First-principles data

CdIn4Sb4S(11-20) surface [R3m, no. 160] by RPBE (remark: on (11−20), C next to In, O to In and Sb, at a higher saddle than the lowest, with the bond at 1.77 Å) -> transition-state energy for splitting CO2 in RPBE 2.08 eV